Calculated properties

With r²SCAN+rVV10, we obtain for an N atom (in C10H24MoN3; bonded to C and Mo) of the adsorbed product of the step O-H* + Mo(NtBu)2(NMe2)2 → O-Mo(NtBu)2(NMe2)* + HNMe2 on ($\bar{1}$11)-oriented monoclinic HfO$_2$ after surface hydroxylation (2.3 × 10¹⁴ terminal and 2.3 × 10¹⁴ bridging OH groups/cm²) (coverage 0.76 per nm²) (remark: the product may have lower forms) a bond distance R(N–C) of 1.44 Å, a bond distance R(N–Mo) of 1.74 Å and a height z (z = 0 at the top heavy atom of the adsorbate-free surface) of 2.4 Å. Calculations on the N interstitial in beta-SiC (3C polytype, charge +2, C2v symmetry) with RPBE at r²SCAN's lattice yield a N–C bond length at the defect of 1.284 Å. With r²SCAN+rVV10, we obtain for an N atom (bonded to 2 C and In, and to Ga of the surface) of intact adsorbed In(NMe2)3 on bare amorphous InGaZnO4 (coverage 0.86 per nm²) (remark: one small patch, and a learned potential made the glass) a bond distance R(N–C) of 1.47 Å, a bond distance R(N–In) of 2.25 Å, a nitrogen–gallium bond distance to the surface of 2.12 Å and a height z (z = 0 at the top heavy atom of the adsorbate-free surface) of 0.1 Å. Calculations on an N atom (in C8H20N2Si; bonded to 2 C and Si) of reacted SiH2(NEt2)2 (split into C8H20N2Si (on Ru) and 2 × H (on Ru)) on clean (0001) surface of ruthenium (coverage 0.63 per nm²) with r²SCAN+rVV10 (remark: other products may be lower) yield a bond distance R(N–C) of 1.46 Å, a bond distance R(N–Si) of 1.73 Å and a height z (z = 0 at the top heavy atom of the adsorbate-free surface) of 3.4 Å. Calculations on an N atom (in C2H6N; bonded to 2 C, and to Si of the surface) of reacted SiH(NMe2)3 (split into C4H13N2Si (on Si) and C2H6N (on Si)) on clean (100) surface of silicon with p(2×2) ordering of buckled dimers (coverage 0.85 per nm²) with r²SCAN+rVV10 (remark: other products may be lower) yield a bond distance R(N–C) of 1.45 Å, a nitrogen–silicon bond distance to the surface of 1.74 Å and a height z (z = 0 at the top heavy atom of the adsorbate-free surface) of 1.3 Å. With r²SCAN+rVV10, we obtain for an N atom (in C8H25N4Zr; bonded to 2 C and Zr; one of 3 alike) of reacted Zr(NMe2)4 (turned into C8H25N4Zr (with H from the slab, on O)) on α-SiO$_2$(0001) (quartz) with 9.7 geminal Si–OH groups per nm² (coverage 0.70 per nm²) (remark: other products may be lower) a bond distance R(N–C) of 1.45 Å, a bond distance R(N–Zr) of 2.07 Å and a height z (z = 0 at the top heavy atom of the adsorbate-free surface) of 2.9 Å.